First-principles data

HSE06 hybrid DFT gives an Au₂Cu₃In(101̄0) slab [P6̄2m, No. 189] (17.0 Å film) a calculated energy gap of 0.00 eV.
DFT (PBEsol) predicts that an Y₂Zn₂Al(100) slab [P4/mbm, No. 127] (13.8 Å film) has a work function φ of 3.02 eV.
HSE12+SOC gives a TiPtO₄(100) slab [I4₁md, No. 109] (9.7 Å film) (remark: doubtful: the k-points may have missed a band edge, or a crossing of bands) a calculated minimum vertical band gap of 0.413 eV.
DFT (PBEsol) gives a substitutional Cd impurity at the Ga site (CdGa) in Y₂Ir₃GaSi₄ [P4̄m2, No. 115] (1 in 4) a substitution energy E_sub of 0.62 eV.